Task: estimate the DFT (r2SCAN) result for MoPtRuV (Pmmm, orthorhombic).
Answer: interband ε2 (0.5 eV) 66, interband ε2 (0.75 eV) 39, interband ε2 (1 eV) 33, interband ε2 (1.25 eV) 37, interband ε2 (1.5 eV) 42 and interband ε2 (2 eV) 37